Calculated properties

[r²SCAN ΔSCF on r²SCAN+rVV10 geometries] hydroxylated monoclinic HfO2(001), with 7.6 bridging OH per nm², surface Hf atom (bonded to 8 O; 4.2 Å below the adsorbate-free surface's top heavy atom) beside reacted F2 (split into 2 × F (on Hf)), coverage 0.95 per nm² (remark: its lab check passed, but had no case like this; other products may be lower; less sure for a transition metal in a compound): Hf 4f7/2 binding energy shift relative to the substrate peak = 0.24 eV, initial-state contribution to the Hf 4f7/2 core-level shift relative to the substrate peak = 0.23 eV, final-state component of the Hf 4f7/2 CLS (referenced to the substrate line) = 0.01 eV